We ran rev-vdW-DF2 on an ordered monolayer of the phosphonic acid C12H24F3O3P (R-PO(OH)2 → RPO3H* + H*, R = 12,12,12-trifluorododecyl, H* on a surface anion) on clean monoclinic ZrO2(-111) (remark: not checked against measurements; a small difference, which magnifies errors; at one density or more, a proton has passed between the heads, so the equation gives their average form; at one density or more, protons moved, so the layer isn't quite the equation's product) and found that its ΔE_rxn per additional molecule for a coverage change from 2.25 to 4.51 nm⁻² (exothermic if negative) is -2.4 eV.